Calculated properties

compound, case, functional, remark, passivation reaction energy (negative if exothermic) exchanging atoms with trigonal Se and N2 molecules (Fermi level at mid-gap of Al0.25Ga0.75N) [eV]
Al2Ga-coordinated Se replacing an N dangling-bond atom near the Si₃N₄/Al₀.₂₅Ga₀.₇₅N interface on the polar faces of Al₀.₂₅Ga₀.₇₅N, "1.0 Å into the Al0.25Ga0.75N from interface 2, the N face, (000-1), of Al0.25Ga0.75N against Si3N4", HSE06, one site in one model; not checked against measurements, -0.77